Simulation summary

According to DD-r2SCANH with spin-orbit coupling, NaSbSe2 (Cc) has a calculated bandgap of 1.5 eV. In the lab, NaSbSe2 (Fm-3m) shows a band gap of 1.3 eV (298 K, approximate).

At the r2SCAN meta-GGA level, hexagonal Li<sub>2</sub>BaF<sub>4</sub> (P6<sub>3</sub>22, No. 182) shows a net magnetic moment μ of 0.0 μ_B/atom.